Computed values

the gas-phase dissociative ionization e⁻ + VF → V + F⁺ + 2 e⁻ by CCSD(T)//ωB97X-D3(BJ) (remark: not checked against measurements; a ground state's spin is unsure) → 0 K thermochemical threshold energy 22.89 eV